Calculated properties

gaseous ZnMe(GeH3)⁻, doublet, anion of: (germyl)(methyl)zinc by ωB97X-D3(BJ) => Hirshfeld atomic charge of Zn -0.04 e, Hirshfeld charge on the CH₃ ligand -0.42 e, Hirshfeld charge on the germyl ligand -0.54 e, Hirshfeld Nα − Nβ for the Zn atom 0.66, Hirshfeld spin population of the methyl group 0.13, Hirshfeld spin population on the germyl ligand 0.21
gaseous ZnMe(SiMe3), name: methyl(trimethylsilyl)zinc by ωB97X-D3(BJ) => Hirshfeld atomic charge of Zn 0.38 e, Hirshfeld charge on the CH₃ ligand -0.26 e, Hirshfeld charge on the trimethylsilyl ligand -0.13 e
gaseous ZnCl2(CO), name: carbonyldichlorozinc by ωB97X-D3(BJ) => Hirshfeld atomic charge of Zn 0.50 e, Hirshfeld charge per Cl atom -0.31 e, Hirshfeld charge on the CO ligand 0.12 e
gaseous ZnCl, name: zinc monochloride by ωB97X-D3(BJ) => Hirshfeld atomic charge of Zn 0.33 e, Hirshfeld atomic charge of Cl -0.33 e, Hirshfeld Nα − Nβ for the Zn atom 0.86, Hirshfeld Nα − Nβ for the Cl atom 0.14
gaseous ZnMe(OSiH3)⁺, doublet, cation of: methyl(siloxo)zinc by ωB97X-D3(BJ) => Hirshfeld atomic charge of Zn 0.69 e, Hirshfeld charge on the CH₃ ligand -0.06 e, Hirshfeld charge on the siloxo ligand 0.38 e, Hirshfeld Nα − Nβ for the Zn atom 0.02, Hirshfeld spin population of the methyl group 0.00, Hirshfeld spin population on the siloxo ligand 0.98
gaseous ZnEtPh⁺, doublet, cation of: ethyl(phenyl)zinc by ωB97X-D3(BJ) => Hirshfeld atomic charge of Zn 0.61 e, sum of Hirshfeld atomic charges over the CH2CH3 ligand 0.32 e, Hirshfeld charge on the phenyl ligand 0.07 e, Hirshfeld Nα − Nβ for the Zn atom 0.09, Hirshfeld spin population of the C2H5 ligand 0.68, Hirshfeld spin population on the phenyl ligand 0.24
gaseous ZnHCl⁻, doublet, anion of: chlorohydridozinc by ωB97X-D3(BJ) => Hirshfeld atomic charge of Zn -0.19 e, Hirshfeld atomic charge of H -0.26 e, Hirshfeld atomic charge of Cl -0.55 e, Hirshfeld Nα − Nβ for the Zn atom 0.80, Hirshfeld Nα − Nβ for the H atom 0.12, Hirshfeld Nα − Nβ for the Cl atom 0.07
gaseous Zn(OiPr)⁻, singlet, anion of: isopropoxozinc by ωB97X-D3(BJ) => Hirshfeld atomic charge of Zn -0.35 e, q_Hirshfeld(OiPr) -0.66 e